Calculated properties

1. ordered Hf0.75Zr0.25O2 [Amm2, No. 38], neutral vacant Hf site (VHf) (site 2 of 2), calculated in a cell of 24 atoms: GGA-PBE mean outward shift of the defect site's first shell of neighbours 0.261 Å, largest shift of a host atom 0.283 Å
2. SnCSi6 [R3m], neutral C vacancy, 32-atom cell: GGA-PBE mean outward shift of the defect site's first shell of neighbours 0.429 Å, largest shift of a host atom 1.663 Å
3. Si2GeSn [P-4m2], neutral Sn-on-Si antisite, under +2.4% of biaxial strain in the (001) plane, 32-atom cell: LDA mean outward shift of the defect site's first shell of neighbours 0.158 Å, largest shift of a host atom 0.160 Å
4. BiSc2InN4 [P4/mmm, No. 123], neutral vacant N site (VN) (next to 2 In and 4 Sc), calculated in a cell of 32 atoms: GGA-PBEsol mean outward shift of the defect site's first shell of neighbours 0.047 Å, largest shift of a host atom 0.261 Å
5. Cu2ZnSnS4 [I-4, No. 82], neutral vacant Sn site (VSn), calculated in a cell of 32 atoms: GGA-PBE mean outward shift of the defect site's first shell of neighbours -0.044 Å, largest shift of a host atom 0.162 Å
6. ordered Si2.5Ge1.5C [C2, No. 5], neutral vacant Si site (VSi) (site 1 of 3), calculated in a cell of 30 atoms: GGA-PBE (remark: doubtful: the result may have an error that comes from the set-up or the analysis) mean outward shift of the defect site's first shell of neighbours 0.281 Å
7. SrCaCu2O4 [P4/mmm], neutral Ca vacancy, 32-atom cell: GGA-PBE mean outward shift of the defect site's first shell of neighbours 0.142 Å, largest shift of a host atom 0.143 Å
8. ZnSiO3 [C2/m, No. 12], neutral Zn antisite on the Si site (ZnSi), calculated in a cell of 30 atoms: GGA-PBE mean outward shift of the defect site's first shell of neighbours 0.237 Å, largest shift of a host atom 0.351 Å
9. ScGe2SbTe5 [P3m1, No. 156], neutral vacant Te site (VTe) (next to 6 Ge), calculated in a cell of 36 atoms: rev-vdW-DF2 mean outward shift of the defect site's first shell of neighbours -0.103 Å, largest shift of a host atom 0.183 Å
10. LiCaP [P31m, No. 157], neutral vacant P site (VP) (next to 3 Ca and 6 Li), calculated in a cell of 27 atoms: r²SCAN mean outward shift of the defect site's first shell of neighbours 0.048 Å, largest shift of a host atom 0.110 Å
11. Sr2CaTa3O9 [P4/mmm, No. 123], neutral Ca antisite on the Sr site (CaSr), calculated in a cell of 30 atoms: GGA-PBEsol mean outward shift of the defect site's first shell of neighbours -0.015 Å, largest shift of a host atom 0.365 Å
12. GaGe2SbTe5 [P3m1, No. 156], neutral vacant Te site (VTe) (next to 6 Ge), calculated in a cell of 36 atoms: rev-vdW-DF2 mean outward shift of the defect site's first shell of neighbours 0.015 Å, largest shift of a host atom 0.209 Å
13. ordered Si0.375Ge0.625 [P-42m, No. 111], neutral vacant Ge site (VGe) (next to 4 Ge), (001)-oriented, in-plane biaxial strain of -1%, supercell size 32 atoms: GGA-PBE mean outward shift of the defect site's first shell of neighbours -0.310 Å, largest shift of a host atom 0.382 Å
14. Na3AgS2 [Ibam, No. 72], neutral Ag antisite on the Na site (AgNa) (site 1 of 2), calculated in a cell of 24 atoms: r²SCAN mean outward shift of the defect site's first shell of neighbours -0.072 Å, largest shift of a host atom 0.109 Å
15. sellaite (MgF2), neutral vacant F site (VF), calculated in a cell of 24 atoms: GGA-PBE mean outward shift of the defect site's first shell of neighbours 0.008 Å, largest shift of a host atom 0.021 Å
16. ordered In0.125Ga0.625Al0.25N [I-4m2, No. 119], neutral Al antisite on the Ga site (AlGa) (site 1 of 2), calculated in a cell of 32 atoms: GGA-PBEsol mean outward shift of the defect site's first shell of neighbours -0.045 Å, largest shift of a host atom 0.046 Å
17. LiTi2O4 [I41/amd, No. 141], neutral Li antisite on the Ti site (LiTi), calculated in a cell of 28 atoms: GGA-PBEsol mean outward shift of the defect site's first shell of neighbours 0.105 Å, largest shift of a host atom 0.143 Å
18. ordered Ge0.375Si0.625 [R3m, No. 160], neutral vacant Ge site (VGe) (site 3 of 3), calculated in a cell of 32 atoms: GGA-PBE mean outward shift of the defect site's first shell of neighbours -0.142 Å, largest shift of a host atom 0.241 Å
19. InGaAlP3 [P3m1, No. 156], neutral Ga antisite on the P site (GaP) (next to 1 Al and 3 Ga), calculated in a cell of 24 atoms: GGA-PBEsol mean outward shift of the defect site's first shell of neighbours 0.088 Å, largest shift of a host atom 0.130 Å
20. In2AlGaP3As [Amm2], neutral Al-on-In antisite, 32-atom cell: r²SCAN mean outward shift of the defect site's first shell of neighbours -0.140 Å, largest shift of a host atom 0.147 Å
21. Ti3MoAl8 [Imm2], neutral Al vacancy (site 6 of 8), 24-atom cell: GGA-PBEsol mean outward shift of the defect site's first shell of neighbours -0.013 Å, largest shift of a host atom 0.077 Å
22. NaH2AlCO5 [Imma, No. 74], neutral vacant C site (VC), calculated in a cell of 40 atoms: LDA mean outward shift of the defect site's first shell of neighbours -0.428 Å, largest shift of a host atom 1.402 Å
23. Cd2Zn3S5 [Cm], neutral S vacancy (site 1 of 5), 30-atom cell: GGA-PBEsol mean outward shift of the defect site's first shell of neighbours -0.331 Å, largest shift of a host atom 0.520 Å
24. Ge2Sb2Te5 [Cm, No. 8], neutral Sb antisite on the Ge site (SbGe) (site 1 of 2), calculated in a cell of 36 atoms: GGA-PBE mean outward shift of the defect site's first shell of neighbours 0.057 Å, largest shift of a host atom 0.176 Å
25. ordered InAs0.25Sb0.5P0.25 [Pm, No. 6], neutral As antisite on the Sb site (AsSb) (site 2 of 2), calculated in a cell of 32 atoms: GGA-PBE mean outward shift of the defect site's first shell of neighbours -0.128 Å, largest shift of a host atom 0.147 Å
26. ordered Sn0.5Ge0.25Si0.25 [P3m1, No. 156], neutral vacant Sn site (VSn) (site 3 of 4), calculated in a cell of 32 atoms: r²SCAN mean outward shift of the defect site's first shell of neighbours -0.249 Å, largest shift of a host atom 0.425 Å
27. Li2AgSn [F-43m, No. 216], neutral vacant Li site (VLi) (next to 4 Ag and 4 Li), calculated in a cell of 32 atoms: GGA-PBE mean outward shift of the defect site's first shell of neighbours -0.136 Å, largest shift of a host atom 0.252 Å
28. Al3AsSb2 [Imm2, No. 44], neutral vacant Sb site (VSb), calculated in a cell of 30 atoms: LDA mean outward shift of the defect site's first shell of neighbours -0.328 Å, largest shift of a host atom 0.694 Å
29. ordered Cd0.5Hg0.25Zn0.25Te [P3m1, No. 156], neutral Hg antisite on the Zn site (HgZn), calculated in a cell of 32 atoms: r²SCAN mean outward shift of the defect site's first shell of neighbours 0.135 Å, largest shift of a host atom 0.158 Å
30. ordered Sn0.25Si0.25Ge0.5 [R3m, No. 160], neutral vacant Sn site (VSn) (site 1 of 2), calculated in a cell of 32 atoms: LDA mean outward shift of the defect site's first shell of neighbours -0.542 Å, largest shift of a host atom 0.661 Å
31. Hf2CuAl3 [R-3m, No. 166], neutral Al antisite on the Cu site (AlCu), calculated in a cell of 24 atoms: GGA-PBE mean outward shift of the defect site's first shell of neighbours 0.077 Å, largest shift of a host atom 0.085 Å
32. ordered W0.5Mo0.5S2 [R3m, No. 160], neutral W antisite on the Mo site (WMo), calculated in a cell of 24 atoms: PBE+D3(BJ) mean outward shift of the defect site's first shell of neighbours 0.002 Å, largest shift of a host atom 0.005 Å